Calculated properties

crystal & space group & system & functional & result \\
\hline
Co$_3$SiSn & P-6m2 & - & r2SCAN & mean atomic volume 14 Å^3/atom \\
CCo$_2$N$_3$ & P-4m2 & (112) surface & r2SCAN & γ$_{surf}$ 1.0 J m-2 \\
H$_3$Mn$_4$O$_8$ & P1 & - & r2SCAN+U & shear modulus 78 GPa; tensile modulus 200 GPa \\
Cr$_2$InTi & Pmma & - & r2SCAN & largest atomic magnetic moment 2.77 μ_B; net magnetization 0.00 T; magnitude of the spin polarization at the Fermi level 0.00 % \\
SrAgAuGe & Pmmn & - & r2SCAN & calculated VBM–CBM gap 0.0 eV \\
Ca2YFeO5 & P63/mmc & - & r2SCAN & formation energy -2.9 eV per atom \\
AgAl$_2$LiS$_4$ & Pc & - & r2SCANh & total magnetic moment per atom 0.0 μB per atom \\
In$_2$MgSb$_2$ & R-3m & - & r2SCAN+rVV10 & total magnetic moment per atom 0.0 μB per atom \\